[PBEsol (partly with r2SCAN force constants) + T-matrix and Boltzmann transport] alpha-alumina [R-3c], Au substitutional on Al, charge -2, Au relaxed off the site, no free-carrier scattering, 1e20 defects/cm³, averaged over directions (remark: the same calculation in r2SCAN missed its lab check on dopants that give free carriers): lattice thermal conductivity at 300 K with defect scattering from the mass difference only = 25.7 W/(m·K)
[DFT (r2SCAN)] alpha-quartz silica [P3₂21], S substitutional on O complexed with a N substitutional on O, charge +1, C1 symmetry, local vibrational mode: the only one, in a phonon gap (remark: its lab check passed, but had no case like this): Δω_harm (¹⁴N → ¹⁵N at the defect N) = -24.1 cm^-1
[HSE06 on r2SCAN geometries] amorphous InGaZnO₄, Zn atom (bonded to 5 O; 3.94 Å from the defect) at an O vacancy (charge 0; the missing O was bonded to 2 In and 1 Zn; nearest metals In at 1.8 Å, In at 1.8 Å, Zn at 2.9 Å, Zn at 3.4 Å and Ga at 3.6 Å) (remark: such values missed their lab check; a learned potential made the glass): ⁶⁷Zn NMR quadrupolar coupling parameter C_Q = -19.1 MHz
[PBE0-D3(BJ)] gaseous SnF4: coordination bond length Sn-F, central atom to ligand = 1.878 Å, IAO atomic charge at the Sn center = 2.25 e, Bader charge of the central Sn atom = 2.73 e